| formula | symmetry | case | functional | result |
|---|---|---|---|---|
| D022 TaPd3 | I4/mmm | Pd-site Si (site 1 of 2), 1 in every 27 substituted | r²SCAN | lattice constant a 3.893 Å; c-axis lattice parameter 7.999 Å; mean dopant-site bond length (CN = 12) 2.780 Å; per-atom volume change ΔV/V0 -0.187 % |
| beta-MgMoO4 | C2/m | Ti substituting for Mg (site 2 of 2), 1 in 4 | r²SCAN | lattice constant a 10.24 Å; b 9.246 Å; c-axis lattice parameter 7.073 Å; mean dopant-site bond length (CN = 6) 2.025 Å; per-atom volume change ΔV/V0 -0.343 % |